* gas-phase dissociation Ti(NMe2)3(SMe)⁻ → Ti(NMe2)2(SMe) + NMe2⁻: ωB97M-V//ωB97X-D3(BJ) (remark: not checked against measurements) 0 K dissociation energy 3.71 eV
* HfSiO4 (I4_1/amd, no. 141), bismuth on the hafnium site (BiHf), spin magnetic moments of 1 and 0 μB in charge states 0 and -1, respectively: DFT-HSE06 (remark: such energies were too low in their lab check) photon energy of vertical emission on electron capture at charge 0, if radiative 4.20 eV, vertical photoionisation energy for electron release from charge state -1 6.08 eV, vertical emission energy for radiative capture of a hole by the defect in charge state -1 1.17 eV, vertical optical ionization energy, hole to the valence band, initial charge state 0 3.04 eV